DFT results

BiCaBaF [P4/nmm, #129] / DFT (PBEsol) / Voigt–Reuss–Hill shear modulus: 16.47 GPa / isotropic Young's modulus in the Voigt–Reuss–Hill (VRH) scheme: 42.44 GPa / c11: 57.94 GPa / c12: 21.73 GPa / c13: 25.05 GPa
PbSi₃O₈ [P2/m, #10] / DFT (PBEsol) / Voigt–Reuss–Hill shear modulus: 133.3 GPa / isotropic Young's modulus in the Voigt–Reuss–Hill (VRH) scheme: 335.9 GPa / Voigt-Reuss-Hill Poisson ratio ν_VRH: 0.260 / aggregate compressional wave velocity VP: 8.091 km/s / polycrystalline shear wave velocity: 4.608 km/s
AuRbS [P6̄m2, #187] / MACE-MPA-0 (machine-learned potential) / Voigt–Reuss–Hill shear modulus: 13.62 GPa / isotropic Young's modulus in the Voigt–Reuss–Hill (VRH) scheme: 36.15 GPa / c11: 74.39 GPa / c12: 49.42 GPa / c13: 16.58 GPa / c33: 36.88 GPa
NiCsH [Cmcm, #63] / HSE06 hybrid DFT / Voigt–Reuss–Hill shear modulus: 6.53 GPa / isotropic Young's modulus in the Voigt–Reuss–Hill (VRH) scheme: 17.48 GPa / Voigt-Reuss-Hill Poisson ratio ν_VRH: 0.339 / aggregate compressional wave velocity VP: 2.430 km/s / polycrystalline shear wave velocity: 1.201 km/s / Debye characteristic temperature from elastic data: 140.0 K
PbSr₃Se₄ [Pmmm, #47] / PET-OMat-S (machine-learned potential) / Voigt–Reuss–Hill shear modulus: 25.52 GPa / isotropic Young's modulus in the Voigt–Reuss–Hill (VRH) scheme: 62.85 GPa / Voigt-Reuss-Hill Poisson ratio ν_VRH: 0.231 / aggregate compressional wave velocity VP: 3.728 km/s / polycrystalline shear wave velocity: 2.204 km/s / Debye characteristic temperature from elastic data: 231.3 K
HfCdAs₂ [R3̄m, #166] / SevenNet-l3i5 (machine-learned potential) / Voigt–Reuss–Hill shear modulus: 17.52 GPa / isotropic Young's modulus in the Voigt–Reuss–Hill (VRH) scheme: 48.43 GPa / c11: 100.7 GPa / c12: 44.45 GPa / c13: 57.59 GPa / c33: 96.27 GPa
Ru2Ti2CN [Pm] / PET-OMat-S (machine-learned potential) / Voigt–Reuss–Hill shear modulus: 97.47 GPa / isotropic Young's modulus in the Voigt–Reuss–Hill (VRH) scheme: 255.1 GPa / Voigt-Reuss-Hill Poisson ratio ν_VRH: 0.308 / aggregate compressional wave velocity VP: 6.814 km/s / polycrystalline shear wave velocity: 3.585 km/s / Debye characteristic temperature from elastic data: 524.0 K
ordered Ga₀.₄Al₀.₆N [R3m, #160] / PET-OMAD-S (machine-learned potential) / Voigt–Reuss–Hill shear modulus: 108.7 GPa / isotropic Young's modulus in the Voigt–Reuss–Hill (VRH) scheme: 273.7 GPa / c11: 365.0 GPa / c12: 117.0 GPa / c13: 85.88 GPa / c33: 396.4 GPa
NiB [Pnma, #62] / PET-OMAD-S (machine-learned potential) / Voigt–Reuss–Hill shear modulus: 110.8 GPa / isotropic Young's modulus in the Voigt–Reuss–Hill (VRH) scheme: 292.5 GPa / ΔE (vs. Cmcm phase): -7.18 meV per atom / Voigt-Reuss-Hill Poisson ratio ν_VRH: 0.320 / aggregate compressional wave velocity VP: 7.549 km/s / polycrystalline shear wave velocity: 3.883 km/s
Au3VTe4 [P-43m] / PET-MAD-S 1.6 (machine-learned potential) / Voigt–Reuss–Hill shear modulus: 11.07 GPa / isotropic Young's modulus in the Voigt–Reuss–Hill (VRH) scheme: 29.85 GPa / c11: 45.83 GPa / c12: 26.48 GPa / c44: 12.10 GPa / Voigt-Reuss-Hill Poisson ratio ν_VRH: 0.349
BaHfAs2O8 [P-3] / DFT (PBEsol) / Voigt–Reuss–Hill shear modulus: 28.24 GPa / isotropic Young's modulus in the Voigt–Reuss–Hill (VRH) scheme: 66.06 GPa / c11: 63.76 GPa / c12: 0.15 GPa / c13: 28.47 GPa
TiTa2Al4 [I4/mmm] / SevenNet-0 (machine-learned potential) / Voigt–Reuss–Hill shear modulus: 18.26 GPa / isotropic Young's modulus in the Voigt–Reuss–Hill (VRH) scheme: 52.13 GPa / c11: 167.7 GPa / c12: 121.0 GPa / c13: 93.48 GPa / c33: 142.3 GPa
W₂BiAgO₈ [P1̄, #2] / PET-MAD-S 1.6+D3(BJ) (machine-learned potential) / Voigt–Reuss–Hill shear modulus: 36.11 GPa / isotropic Young's modulus in the Voigt–Reuss–Hill (VRH) scheme: 94.32 GPa / Voigt-Reuss-Hill Poisson ratio ν_VRH: 0.306 / aggregate compressional wave velocity VP: 3.909 km/s / polycrystalline shear wave velocity: 2.067 km/s / Debye characteristic temperature from elastic data: 290.3 K
ordered Sn₀.₂₅Ge₀.₁₂₅Si₀.₆₂₅ [P3m1, #156] / PET-OMat-S (machine-learned potential) / Voigt–Reuss–Hill shear modulus: 40.69 GPa / isotropic Young's modulus in the Voigt–Reuss–Hill (VRH) scheme: 100.7 GPa / c11: 118.4 GPa / c12: 39.33 GPa / c13: 29.17 GPa / c33: 142.0 GPa
AlV₃C₂ [P6₃/mmc, #194] / PET-MAD-S 1.6 (machine-learned potential) / Voigt–Reuss–Hill shear modulus: 153.7 GPa / isotropic Young's modulus in the Voigt–Reuss–Hill (VRH) scheme: 359.1 GPa / c11: 380.6 GPa / c12: 58.69 GPa / c13: 98.59 GPa / c33: 348.9 GPa
ordered In₀.₂₅Al₀.₇₅Se [P6₃mc, #186] / PET-MAD-S 1.6+D3(BJ) (machine-learned potential) / Voigt–Reuss–Hill shear modulus: 17.56 GPa / isotropic Young's modulus in the Voigt–Reuss–Hill (VRH) scheme: 44.20 GPa / c11: 92.22 GPa / c12: 27.43 GPa / c13: 10.41 GPa / c33: 33.49 GPa
Ag₃SbS₂Se₂ [C2, #5] / PET-OMAD-S (machine-learned potential) / Voigt–Reuss–Hill shear modulus: 12.19 GPa / isotropic Young's modulus in the Voigt–Reuss–Hill (VRH) scheme: 33.84 GPa / Voigt-Reuss-Hill Poisson ratio ν_VRH: 0.388 / aggregate compressional wave velocity VP: 3.463 km/s / polycrystalline shear wave velocity: 1.480 km/s / Debye characteristic temperature from elastic data: 170.5 K
HgPb₆Te₇ [I4/mmm, #139] / MACE-MPA-0 (machine-learned potential) / Voigt–Reuss–Hill shear modulus: 17.17 GPa / isotropic Young's modulus in the Voigt–Reuss–Hill (VRH) scheme: 44.76 GPa / c11: 61.42 GPa / c12: 36.20 GPa / c13: 21.07 GPa / c33: 63.27 GPa
CdLiCsS₂ [P3m1, #156] / PET-MAD-S 1.6 (machine-learned potential) / Voigt–Reuss–Hill shear modulus: 19.63 GPa / isotropic Young's modulus in the Voigt–Reuss–Hill (VRH) scheme: 49.54 GPa / c11: 58.57 GPa / c12: 22.57 GPa / c13: 19.84 GPa / c33: 70.83 GPa
InGa2Al2As5 [I-4m2] / GFN1-xTB (tight binding) / Voigt–Reuss–Hill shear modulus: 23.27 GPa / isotropic Young's modulus in the Voigt–Reuss–Hill (VRH) scheme: 61.96 GPa / c11: 97.88 GPa / c12: 35.97 GPa / c13: 51.36 GPa / c33: 77.79 GPa
Zr2VN3 [Immm] / MACE-MPA-0 (machine-learned potential) / Voigt–Reuss–Hill shear modulus: 113.3 GPa / isotropic Young's modulus in the Voigt–Reuss–Hill (VRH) scheme: 290.8 GPa / Voigt-Reuss-Hill Poisson ratio ν_VRH: 0.283 / aggregate compressional wave velocity VP: 7.443 km/s / polycrystalline shear wave velocity: 4.096 km/s / Debye characteristic temperature from elastic data: 606.0 K
Ti4AuSiC2 [P-6m2] / PET-MAD-S 1.6 (machine-learned potential) / Voigt–Reuss–Hill shear modulus: 83.25 GPa / isotropic Young's modulus in the Voigt–Reuss–Hill (VRH) scheme: 211.1 GPa / c11: 249.8 GPa / c12: 77.19 GPa / c13: 112.4 GPa / c33: 266.4 GPa
AlZnZr₂ [Cmmm, #65] / PET-OMAD-S (machine-learned potential) / Voigt–Reuss–Hill shear modulus: 41.56 GPa / isotropic Young's modulus in the Voigt–Reuss–Hill (VRH) scheme: 109.8 GPa / Voigt-Reuss-Hill Poisson ratio ν_VRH: 0.321 / aggregate compressional wave velocity VP: 5.022 km/s / polycrystalline shear wave velocity: 2.581 km/s / Debye characteristic temperature from elastic data: 326.6 K
ZnMgHg₄SeTe₅ [Cm, #8] / DFT (PBEsol) / Voigt–Reuss–Hill shear modulus: 14.81 GPa / isotropic Young's modulus in the Voigt–Reuss–Hill (VRH) scheme: 39.86 GPa / ω_max(Γ) of the simulation cell: 254.8 cm-1 / energy of mixing ΔE_mix (reference states: Hg₄Zn₂SeTe₅ and Hg₄Mg₂SeTe₅, both in space group Cm): -10.28 meV per atom / Voigt-Reuss-Hill Poisson ratio ν_VRH: 0.345 / aggregate compressional wave velocity VP: 3.005 km/s